Computed values

| Crystal | Case | Theory | Remark | Result |
|---|---|---|---|---|
| attack of aqueous HF2⁻, accompanied by NH4⁺, that breaks the Ge–Ge bond of the Ge cluster model GeH2(GeH3)-GeH3 | 3 additional explicit water molecules, 1 M preassociated etchant, direct pathway without adduct formation | ωB97M-V/SMD//B3LYP-D4 | this method missed its lab check; ωB97M-V's barriers for Ge and SiGe are far above those from measured etch rates | ΔG‡ at 25 °C (maximum rise in G from the reactants or any prior minimum) 151.2 kJ mol⁻¹; log10 of the per-bond transition state theory rate in s⁻¹ at 25 °C with 1 M preformed etchant complex -13.7 |
| amorphous SiO2 with 4.1 OH per 100 Å² of surface | reaction O-H* + Mo(NtBu)2(NMe2)2 → O-Mo(NtBu)2(NMe2)* + HNMe2 (Mo(NtBu)2(NMe2)2 = bis(tert-butylimido)bis(dimethylamido)molybdenum) at a full inhibitor layer of acetic acid (bound by AcOH + OH* → C2H3O2* + H2O; 3.4 per nm²), less one molecule per cell,, 1.45 nm² supercell | rev-vdW-DF2//r²SCAN+rVV10 | not checked against measurements; an unconfirmed saddle; one patch of a glass that a learned potential made; the slab has a lower form | ΔE‡ relative to the separated reactants -0.76 eV; ΔE‡ (from the adsorbed state) 0.05 eV |
| Ti in place of one Ta atom in the top plane of the Ta(110) surface | - | rev-vdW-DF2 | this method missed its lab check on pure metals | E_f(Ti_Ta) with respect to solid Ti and Ta -0.19 eV; segregation energy E_seg with respect to the same type of site at a depth of 4.6 Å (negative if this site is favoured) -0.35 eV |
| bare monoclinic HfO2(-111) | C atom (in C9H24HfN3; bonded to 3 H and C; C-C 1.53 Å; one of 2 alike) of the adsorbed product of the step Hf(NEtMe)4 → Hf(NEtMe)3* + NEtMe*, coverage 0.76 per nm² | HSE06 ΔSCF on r²SCAN+rVV10 geometries | its lab check passed, but had no case like this; the product may have lower forms | binding energy Eb of the carbon 1s level with respect to the vacuum level of the surface without adsorbates (calibrated to one measured line) 290.27 eV |